Simulation summary

formula	space group	case	method	remark	result
F⁻-induced Si–Si bond scission in the silicon model cluster SiF₃–Si(OH)₃ in water	-	3 extra explicit H2O, [etchant] = 1 M, associative pathway	ωB97M-V/SMD//B3LYP-D4	this method missed its lab check	ΔG of TS1 for Si-F bond formation at 25 °C with respect to the separate reactants 3.8 kJ mol⁻¹; ΔG(INT1, adduct) at 25 °C relative to separated reactants -37.1 kJ mol⁻¹; Gibbs free energy of TS2 (Si–O bond formation with H transfer) relative to the separated reactants at 25 °C 30.4 kJ mol⁻¹; Gibbs free energy change from the separated reactants to the second intermediate, an adduct, at 25 °C 25.7 kJ mol⁻¹; ΔG of the third saddle point relative to separated reactants, breaking of the Si-Si bond, 25 °C 52.8 kJ mol⁻¹; Gibbs free energy change ΔG from the free reactants to the 3rd intermediate (bond broken, central atom bearing a new group) at 25 °C 24.9 kJ mol⁻¹
gaseous Ti(iPr)3	-	name: triisopropyltitanium	ωB97M-V//ωB97X-D3(BJ)	not checked against measurements	adiabatic electron affinity (AEA) for forming the rearranged anion 0.46 eV
In-Ga-Zn oxide (amorphous, 3:1:1 metal atomic ratio)	-	In atom (bonded to 6 O; 3.74 Å from the defect) at an O vacancy (charge +2; the missing O was bonded to 2 In, 1 Ga and 1 Zn; nearest metals Zn at 2.3 Å, In at 2.5 Å, In at 2.7 Å, Ga at 2.9 Å and In at 3.1 Å)	r2SCAN	not checked against measurements; a learned potential made the glass; without the cell's charged background, about 0.2 eV higher per unit of positive charge; with the core hole its sign may differ	In 1s BE shift (initial state only) vs. mean In BE of the defect-free film 0.18 eV; ΔE_B(In 1s, initial state) with respect to the same site in the defect-free cell 0.38 eV
TiSi₂	#70	randomly distributed substitutional V on Ti sites, Ti-site fraction 9%, overall site fraction 2.9/100	PBEsol	-	mass per unit volume 4.22 g/cm^3; volume change relative to the perfect crystal with the same number of lattice sites (uncertainty at least 0.5 percentage points) -0.7 %
an N vacancy with added H near the interface of Si3N4 on the polar faces of GaN	-	1.4 Å into the GaN from interface 1, the Ga face, (0001), of GaN against Si3N4	TASK	one site in one model; one charge is only metastable; the glass itself may hold the carrier; the passivant doesn't stay bonded at the defect; its depth differs with its charge; the same calculation in HSE06 missed its lab check	thermodynamic charge transition level ε(+4/+3) referenced to the GaN valence band maximum -0.28 eV; thermodynamic charge transition level ε(+4/+2) referenced to the GaN valence band maximum -0.41 eV
CH₃OH* → CH₃O* + H* on Ru(0001) precovered with 5.9 Cl/nm²	-	A = 1.02 nm²	harmonic transition-state theory on RPBE//rev-vdW-DF2	-	log10 of the forward rate coefficient in s⁻¹ at 200 °C 4.1; log10 of the forward rate coefficient in s⁻¹ at 300 °C 5.7; log10 of the forward rate coefficient in s⁻¹ at 400 °C 6.9; log10 of the reverse rate constant in s⁻¹ at 300 °C, per site at unit coverages 7.4
AlN	-	Al-site Cd, charge +1, spin 1, about C1 symmetry, nucleus: N with 3 Al at 1.85 to 1.90 Å and 1 Cd at 2.11 Å, 3.47 Å from the atom with the most spin	HSE06	-	isotropic part of the nitrogen-14 hyperfine tensor 3.59 MHz; nitrogen-14 anisotropic hyperfine parameter (A∥ − a)/2 7.16 MHz; e²Qq/h (¹⁴N) 3.18 MHz; EFG asymmetry parameter η 0.11; spin-up minus spin-down electron count in the atom's Voronoi cell 0.304 electrons; s contribution to the site's PAW-sphere spin magnetisation 0.007 electrons
In₂O₃ with an amorphous structure	-	O atom (bonded to 3 In; 3.26 Å from the defect) at interstitial H (charge -1; as a hydroxyl; nearest metals In at 2.5 Å, In at 2.6 Å, In at 2.8 Å, In at 2.9 Å and In at 3.3 Å)	LAK on r2SCAN geometries	such values missed their lab check; a learned potential made the glass; it may ionize in a larger cell; metals trap two of the electrons, and in HSE06 such forms are almost never as stable as charge +1	¹⁷O C_Q 4.67 MHz
an Al vacancy near the interface of pseudomorphic Al0.25Ga0.75N on GaN(0001)	-	6.1 Å into the Al0.25Ga0.75N from interface 2, the N face, (000-1), of GaN against Al0.25Ga0.75N, at a site bonded to 4 N	HSE06	one site in one model; one charge is only metastable; the defect moves or rebonds away from this site; this method missed its lab check	thermodynamic charge transition level ε(+4/+3) referenced to the GaN valence band maximum -0.04 eV; thermodynamic transition level (+4/+3), energy below the conduction band edge of GaN 3.25 eV; thermodynamic charge transition level ε(+4/+3) referenced to the Al₀.₂₅Ga₀.₇₅N valence band maximum 0.23 eV; thermodynamic transition level (+4/+3), energy below the conduction band edge of Al₀.₂₅Ga₀.₇₅N 3.49 eV
non-crystalline In-Zn oxide of metal composition In:Zn = 1:2	-	O atom (of a hydroxyl; neighbours Zn at 1.95 Å (which has 4 O), Zn at 1.97 Å (4 O), Zn at 2.03 Å (4 O); H at 1.028 Å; 1.03 Å from the defect) at interstitial H (charge +1; as a hydroxyl; nearest metals Zn at 2.3 Å, Zn at 2.4 Å, Zn at 2.6 Å, Zn at 2.6 Å and Zn at 2.6 Å)	r2SCAN ΔSCF	a learned potential made the glass; without the cell's charged background, about 0.2 eV higher per unit of positive charge	E_B(O 1s) − ⟨E_B(O 1s, defect-free film)⟩ 1.76 eV
ZrHfO₄	#7	Hf-site Sc complexed with Zr-site La, polar orthorhombic phase, Hf and Zr in alternate (001) planes, charge -1, spin 1/2, about C1 symmetry, nucleus: Sc with 7 O at 2.03 to 2.40 Å, part of the defect, 2.09 Å from the atom with the most spin	r2SCAN on HSE06 geometries	not checked against measurements; this charge is never the stable one; the sign means little, as η is near 1	scandium-45 quadrupole coupling constant (QCC) -6.46 MHz
interstitial O near the interfaces of HfO₂ over SiO₂ on Si(001)	-	2.0 Å into the amorphous SiO2 from interface 2, the first interface of SiO2 with HfO2, bonded to 1 Hf + 1 Si at charge -2	HSE06	one site in one model; shallow levels aren't counted	stable charge q for E_V ≤ E_F ≤ E_C of Si -2 e
C-type Y₂O₃	-	Y-site Zr complexed with Y-site Ge, lowest-energy configuration for each charge state	r2SCAN	not checked against measurements	relaxation volume (charge state -2, electron reservoir at the VBM) 5.1 Å³; relaxation volume at charge -2, Fermi level at the bottom of the conduction band -3.6 Å³; (dE_f/dε_∥)_min over orientations, (001) biaxial strain, tension positive, q = -2, E_F = E_VBM -108 meV/%; max. slope of formation energy vs. (001) biaxial tensile strain across orientational variants of the defect, q = -2, E_F = VBM -3 meV/%; strain derivative of the defect formation energy for uniaxial stress along [110] (tensile strain positive), charge state -2, E_F at the VBM, minimum over defect orientations -54 meV/%; maximum strain derivative of the defect formation energy over orientations, uniaxial tension along [110], charge state -2, Fermi level at the VBM 51 meV/%
insertion reaction ZrF₄ + SiF₂ → Zr(SiF₃)F₃ in the gas phase	-	-	PW6B95-D3(BJ)//ωB97X-D3(BJ)	the same calculation in ωB97M-V missed its lab check on transition metals' reaction enthalpies; a species has a lower isomer	298 K reaction enthalpy -52.4 kJ mol⁻¹
H/Si(110) (H-capped everywhere but the reacting site)	-	band of the rock of SiH3 bonded to Ge (mixed with the rock of SiH3 bonded to Si; 2 modes per cell) at the reacting site after the step Si2H6(g) → SiH3* + SiH3* (at two bonded surface atoms (bare Si and bare Ge)), simulation cell of 1.3 nm²	PBEsol	not checked against measurements; the product may have lower forms	out-of-plane IR intensity per cell 1.0 km/mol
P_i in amorphous W₂C	-	relaxed from the largest voids, site-averaged	PBEsol on r2SCAN geometries	the same calculation in r2SCAN missed its lab check; a learned potential made the glass; the glass settled further at some sites; single hops understate the barrier to diffusion	lowest single-hop migration barrier 1.73 eV
sinoite (Si₂N₂O)	-	B hopping between interstitial positions, path: the lowest for long-range travel along one line, charge +3	HSE06	a rival form or path lies close; not checked against measurements	migration volume (positive if pressure raises the barrier) -2.1 Å³; strain derivative of the migration barrier for biaxial strain in the (001) plane (tensile positive) -101 meV/%; strain sensitivity of the diffusion (migration) barrier, ∂E_m/∂ε, uniaxial stress along [100], tension positive -142 meV/%
splitting of surface-bound SiBrI into surface-bound SiBr and one iodine adatom on the molybdenum/silicon-terminated (110) face of tetragonal MoSi₂	-	-	RPBE//rev-vdW-DF2	no saddle, as the path falls straight to the products	maximum energy along the proposed reaction path, relative to the adsorbed reactant 0.14 eV
gas-phase abstraction Mo((CH3)3CN)2(N(CH3)2)2 + OH → Mo(CH3C(CH2)(CH3)N)((CH3)3CN)(N(CH3)2)2 + H2O	-	-	PBE0-D3(BJ)//ωB97X-D3(BJ)	the same calculation in ωB97M-V missed its lab check on activation energies	ΔH‡(298 K) relative to separated reactants on the doublet surface -30.6 kJ mol⁻¹
In-Ga-Zn oxide (amorphous, 4:1:1 metal atomic ratio)	-	O atom (bonded to 2 Ga and 1 Zn; 3.08 Å from the defect) at an O vacancy holding one H (charge -1; as H on metal; the missing O was bonded to 1 In and 2 Ga; nearest metals Ga at 1.6 Å, In at 1.7 Å, Ga at 2.1 Å, In at 3.5 Å and In at 3.6 Å)	HSE06 on r2SCAN geometries	such values missed their lab check; a learned potential made the glass; it may ionize in a larger cell; metals trap two of the electrons, and in HSE06 such forms are almost never as stable as charge +1	¹⁷O C_Q 5.41 MHz
WO2Cl2 adsorbed on Si-terminated tetragonal WSi2(112) precovered with 4.0 N(CH3)2 per nm²	-	1.24 nm² cell	rev-vdW-DF2	this method missed its lab check on clean surfaces; the surface itself rearranges; the layer rearranges into a higher form than its reference, and a lower one may exist	adsorption energy E_ads (negative = bound) -1.49 eV
non-crystalline In-Zn oxide of metal composition In:Zn = 1:1	-	O atom (bonded to 4 In; 2.86 Å from the defect) at an O vacancy holding two H (charge 0; as two H on metals; the missing O was bonded to 3 In and 1 Zn; nearest metals Zn at 1.9 Å, In at 2.1 Å, In at 2.2 Å, In at 2.8 Å and In at 3.0 Å)	r2SCAN	such values missed their lab check; a learned potential made the glass	¹⁷O C_Q -1.39 MHz; EFG asymmetry parameter η 0.78
reaction AlH3(N(CH3)3)* → AlH2(N(CH3)3)* + H* on Al/Co-terminated CoAl(110) precovered with 6.6 Cl per nm²	-	A = 0.91 nm²	RPBE//rev-vdW-DF2	the layer rearranges into a higher form than its reference, and a lower one may exist	reaction barrier measured from the adsorbed reactant 0.07 eV; transition-state energy referenced to the vapor-phase reactant -1.46 eV; change in apparent activation energy relative to the clean surface, both measured from the gas phase 0.98 eV
ferroelectric Pca2_1 Hf₀.₅Zr₀.₅O₂(111) film sandwiched between Ru(0001) electrodes under short-circuit conditions	-	6 cation planes thick, ordered alloy, hcp Ru strained to fit the film, abrupt single-domain model, polarization counted from cubic fluorite, with Pt in place of the metal of the electrode's first plane at its top interface, at the bottom electrode	TASK on r2SCAN+rVV10 geometries	the same calculation in r2SCAN+rVV10 missed its lab check; includes any change in the interface's bonding	Δφ_Bn on switching P from pointing toward the electrode to pointing away from it -0.25 eV